Simulation summary

According to DFT (LDA), InSb5Te9 (Cm) has a density of states within about 0.4 eV of the Fermi level of 0.188 states/eV per atom.
At the DFT-HSE06 level, Ti4P3 (I-43d) shows a density of states within about 0.4 eV of the Fermi level of 0.504 states/eV per atom.
According to HISS, the point defect Si(Zn) (12-fold site) in Zr3Zn3N (Fd-3m) (substituted fraction x = 1/12) has a density of states within about 0.4 eV of the Fermi level of 0.460 states/eV per atom.
At the DFT-HSE06 level, Mg5Rh6Cu (C2/m) shows a density of states within about 0.4 eV of the Fermi level of 0.481 states/eV per atom.